Computed values

- TiSiO4 in Cmmm: DFT-PBE (remark: doubtful) mean electronic relative permittivity 5.747
- cubic gallium nitride, uniaxial strain ∥ [001]: +0.75%: PBE0@PBE calculated smallest direct gap 3.355 eV; vs measured: unstrained GaN (cubic, F-43m): band gap 3.3 eV
- fluorite-type cobalt disilicide in Fm-3m: optB86b-vdW density of states within about 0.2 eV of the Fermi level 0.346 states/eV per atom, mean Fermi velocity 7.456 10⁵ m/s
- phenacite-type germanium nitride, initially P63/m: PET-MAD-S 1.6+D3(BJ) (machine-learned potential) volume 12 Å³/atom
- KBiPb<sub>2</sub>O<sub>6</sub> in I-42m: HSEsol calculated smallest direct gap 1.713 eV
- magnesium orthotitanate in P4<sub>1</sub>22, -4.5% equibiaxial strain in (001): DFT (LDA) (remark: doubtful) hole mass (harmonic mean over directions) 1.784 m_e
- TaMo<sub>3</sub>S<sub>8</sub> in Imm2, uniaxial strain ∥ [001]: -1%: vdW-DF (remark: doubtful) density of states within about 0.4 eV of the Fermi level 0.243 states/eV per atom
- Ca<sub>2</sub>TiSnO<sub>6</sub> in P4/mmm, at p = 6 GPa: rigid-ion Morse (force field) volume 12 Å³/atom
- BiSbTe<sub>3</sub> in R3m: r2SCAN+D3(BJ) lowest optical phonon at the zone centre (negative if imaginary) 42.98 cm⁻¹
- Pd<sub>3</sub>Ni<sub>3</sub>GeSi<sub>2</sub> in P-6, (0001) plane strained biaxially by +1.5%, remaining dimensions unchanged: SCAN density of states within about 0.2 eV of the Fermi level 0.261 states/eV per atom
- InAl3As4 in P2/m, at 2.5 GPa: rev-vdW-DF2 density of states within about 0.2 eV of the Fermi level 0.297 states/eV per atom
- CuClBr, free-standing 2D crystal, with the lattice vectors of NiClBr: DFT-PBEsol mean distance to the nearest neighbour 2.437 Å, height between the outermost atoms 2.786 Å, mean distance from the Cu site to its 6 nearest neighbours 2.463 Å